{"compound": "BeS", "space_group": "P4₂/mnm, No. 136", "method": "PBEsol on HSE06 bands+SOC", "hole mobility within the (001) plane at 300 K [cm²/Vs]": 124.2, "μh (∥ c, 300 K) [cm²/Vs]": 81.12, "longitudinal hole mobility μh (along the stress, T = 300 K) [cm²/Vs]": 81.12, "300 K mobility of holes averaged over directions perpendicular to the stress [cm²/Vs]": 124.2}
{"compound": "ordered MgSi₀.₅Ge₀.₅Se₃", "space_group": "R3, No. 146", "method": "DFT (PBEsol)", "transverse elastic wave velocity in the polycrystal [km/s]": 2.361, "Debye temperature from elastic wave velocities [K]": 282.5}
{"compound": "ordered CsK₀.₅Rb₀.₅AuP", "space_group": "Pm, No. 6", "method": "HISS+SOC", "calculated minimum direct band gap [eV]": 1.487}
{"compound": "NaRhSSe", "space_group": "R3m", "method": "PET-MAD-S 1.6 (machine-learned potential)", "V/N [Å³/atom]": 19.3}
{"compound": "Sc3As2S", "space_group": "Immm", "system": "-2% biaxial strain in the (100) plane", "method": "r2SCAN meta-GGA", "V/N [Å³/atom]": 19.0}
{"compound": "AlMoB₄", "space_group": "P6/mmm, No. 191", "method": "OFR2", "electronic density of states near the Fermi level (within about 0.2 eV) [states/eV per atom]": 0.388}
{"compound": "RbCsTe", "space_group": "P4₂/mmc, No. 131", "method": "DFT-LDA", "V/N [Å³/atom]": 49.2}
{"compound": "GaAl6P6As", "space_group": "R3m", "method": "HSE06 hybrid DFT", "ΔHf [eV/atom]": -0.69}
{"compound": "Mo₂V", "space_group": "I4/mmm, No. 139", "method": "DFT-LDA", "electronic density of states near the Fermi level (within about 0.2 eV) [states/eV per atom]": 0.546, "⟨vF⟩ [10⁵ m/s]": 6.647}
{"compound": "chalcopyrite GaLiSe₂", "method": "HISS+SOC", "Debye temperature from elastic wave velocities [K]": 260.1}
{"compound": "SnCuAsSb", "space_group": "R3m, No. 160", "method": "PBEsol+D3(BJ)", "electronic density of states near the Fermi level (within about 0.2 eV) [states/eV per atom]": 0.470, "⟨vF⟩ [10⁵ m/s]": 5.319}
{"compound": "Ca4AuZn", "space_group": "P4/mmm", "method": "DFT-LDA", "electronic density of states near the Fermi level (within about 0.2 eV) [states/eV per atom]": 0.843}